Calculated properties

Compound; Symmetry; Method; ħω_p [eV]; √⟨v_F²⟩ [×10⁵ m/s]; ρ·λ [×10⁻¹⁶ Ω m²]; ħω_p,min [eV]; Largest intraband plasma frequency [eV]; ρ × λ (best axis) [×10⁻¹⁶ Ω m²]
TaZr2Sc3N6; C2/m; r2SCAN meta-GGA; 5.88; 7.32; 10.9; 5.28; 6.16; 10.0
Ba8RhPtAg2; P2/m; r2SCAN meta-GGA; 1.74; 3.39; 57.9; 1.62; 1.86; 49.1
Am2O2I; C2/m; r2SCAN meta-GGA; 0.21; 0.42; 516; 0.12; 0.27; 351
Ni4Pd3Pt2; C2/m; r2SCAN meta-GGA; 4.83; 3.85; 11.3; 4.49; 5.04; 10.5
RuLaGe3; I4mm; r2SCAN meta-GGA; 4.00; 5.58; 18.4; 3.48; 4.86; 12.7
Sr6PS2Br3; C2/m; r²SCAN+rVV10; 3.37; 6.11; 27.4; 3.17; 3.50; 26.0
Sn2In3NiY3; P-62m; r2SCAN meta-GGA; 2.63; 3.70; 30.2; 2.61; 2.69; 28.2
Ga3AgSr; Cmcm; r2SCAN meta-GGA; 5.17; 8.38; 16.2; 4.85; 5.59; 14.2
YFeBN; P4/nmm; r2SCAN meta-GGA; 3.04; 3.16; 19.0; 1.91; 3.47; 15.4
PdIr2Cr; R-3m; r2SCAN meta-GGA; 5.83; 4.69; 7.78; 3.10; 6.79; 5.99
Ca2P; I4/mmm; r²SCAN+rVV10; 0.87; 1.63; 120; 0.32; 1.04; 86.2
Zr6CN; P-31c; r2SCAN meta-GGA; 2.30; 2.14; 21.2; 2.25; 2.39; 20.3
W3PaRb2O12; R-3m; r2SCAN meta-GGA; 1.85; 2.60; 38.9; 1.74; 2.06; 30.5
AlGa3Cu4Sr2; P-4m2; r2SCAN meta-GGA; 5.21; 6.66; 12.6; 3.89; 5.76; 10.1
Ga2CuIr2FeHf2; P-4m2; r2SCAN meta-GGA; 3.54; 3.81; 16.3; 3.50; 3.55; 15.9
ZrNi4Ga2Al; R-3m; r2SCAN meta-GGA; 4.97; 4.50; 9.88; 4.48; 5.20; 9.26